## InGaZnO4 (amorphous), O atom (bonded to 2 In and 1 Ga; 2.18 Å from the defect) at interstitial H (charge -1; as a hydroxyl; nearest metals In at 2.5 Å, Ga at 2.6 Å, Ga at 2.7 Å, In at 2.8 Å and Ga at 2.9 Å)
DFT (r2SCAN) results
remark: such values missed their lab check; a learned potential made the glass; metals trap two of the electrons, and in HSE06 such forms are almost never as stable as charge +1
nuclear quadrupole coupling constant C_Q of ¹⁷O: 5.37 MHz
η_Q: 0.54

## the gas-phase reaction SiCl3CH2CHCH2 → CH2CHCH2 + SiCl3
r2SCAN+rVV10//PBE0-D3(BJ) results
remark: not checked against measurements
ΔH_r(T = 298 K): 283.5 kJ mol⁻¹

## cyclo[C(CH2CH3)CH2CH2CHCH] adsorbed on Co/Si-terminated CoSi2(110)
optB88-vdW//rev-vdW-DF2 results
remark: the same calculation in rev-vdW-DF2 missed its lab check
formation energy (reference species: CH4(g), H2(g)): 5.27 eV

## Mo at the Σ5 symmetric tilt grain boundary on the (210) plane with [001] tilt axis in fcc Ir, replacing Ir at the most compressed boundary site, coverage of one solute atom per 0.83 nm²
DFT (r2SCAN) results
remark: this method missed its lab check
E_seg relative to a substitutional site in bulk Ir (negative if bound): 0.13 eV

## rearranged form of amorphous SiO2 with F, one impact of a neutral 15 eV Ar atom, incident along the normal, aimed at a point 0.1 Å from the highest Si atom, on a line that passes 0.89 Å from F 0.8 Å above the top and 0.10 Å from Si 0.4 Å below the top, slab at 0 K, at the moment of the greatest force on the projectile
PBEsol on r2SCAN geometries results
remark: not checked against measurements; one trajectory, not a mean; a learned potential made the glass
potential energy referenced to the undisturbed surface and a distant projectile: 4.26 eV

## clean NiAl(110) slab, surface Al atom (bonded to 6 Ni and 3 Al, and to Cl of the adsorbate; 0.1 Å above the adsorbate-free surface's top heavy atom; one of 4 alike) beside intact adsorbed TiCl4, surface concentration Γ = 1.08 nm⁻²
PBEsol ΔSCF on r2SCAN+rVV10 geometries results
remark: its lab check passed, but had no case like this; its calibration, in a metal, may not carry over
Al 2p3/2 core-level binding energy (CLBE, Fermi-level reference, aligned to one measured peak): 72.86 eV

## BH2OH(a) → BH2(a) + OH(a) on the ruthenium (0001) surface
harmonic transition-state theory on r2SCAN+rVV10//rev-vdW-DF2 results
remark: the same calculation in rev-vdW-DF2 missed its lab check on barriers
lg(k_fwd/s⁻¹) at 200 °C: -2.1
lg(k_fwd/s⁻¹) at 300 °C: 0.6
lg(k_fwd/s⁻¹) at 400 °C: 2.5
log10 k_b (s⁻¹ per site, unit coverages) at 300 °C: 6.3
log10 of the reaction probability per gas-surface collision at 300 °C: 0.0

## monoclinic HfO2 in P21/c, monoclinic, carbon at an interstitial site, charge -1, spin 1/2, about C1 symmetry, nucleus: Hf with 7 O at 2.04 to 2.28 Å and 1 C at 2.51 Å, 2.51 Å from the atom with the most spin
DD-PBE0 on HSE06 geometries results
remark: this charge is never the stable one; the isotropic part lacks core polarization
isotropic hyperfine coupling constant of ¹⁷⁷Hf: -13.5 MHz
¹⁷⁷Hf anisotropic hyperfine parameter b (A∥ = a + 2b): 2.84 MHz

## F on O's site in amorphous In-Ga oxide (In:Ga = 1:1), at an O site originally bonded to Ga at 1.84 Å, Ga at 1.84 Å, In at 2.18 Å, Fermi level at the conduction band minimum, against ½F2 and ½O2
DFT (r2SCAN) results
remark: a learned potential made the glass; not checked against measurements; one site in one model
charged-state formation energy (q = +1): -0.50 eV

## gaseous tris(ethylcyclopentadienyl)yttrium (Y(EtCp)3), C atom (bonded to 3 H and C; one of 3 alike), free molecule
PBEsol ΔSCF on r2SCAN+rVV10 geometries results
remark: its lab check passed, but lacked some of these elements
C 1s photoelectron peak position on a vacuum-referenced binding-energy scale calibrated with one experimental line: 290.38 eV
ΔE_B(C 1s) relative to C bound to 4 H in CH4(g): -0.46 eV

## AlH(acac) adsorbed on Al-terminated RuAl(100), acac: acetylacetonate
rev-vdW-DF2 results
remark: this method missed its lab check
formation energy (reference phases: Al(s), CH4(g), H2O(g), H2(g)): 1.76 eV

## amorphous mixed oxide of indium, gallium and zinc in the atomic proportions 1:3:6, Ga atom (bonded to 4 O; 3.18 Å from the defect) at interstitial H (charge -1; as a hydroxyl; nearest metals Zn at 2.5 Å, Zn at 2.5 Å, Zn at 2.6 Å, Zn at 2.8 Å and Zn at 3.0 Å)
DFT (r2SCAN) results
remark: not checked against measurements; a learned potential made the glass; it may ionize in a larger cell; metals trap two of the electrons, and in HSE06 such forms are almost never as stable as charge +1; without the cell's charged background, about 0.2 eV higher per unit of positive charge; with the core hole its sign may differ
initial-state Ga 1s core-level shift (CLS) from the mean Ga binding energy in the defect-free film: -0.34 eV
initial-state gallium 1s core-electron binding energy minus that of the same atom without the defect: -0.04 eV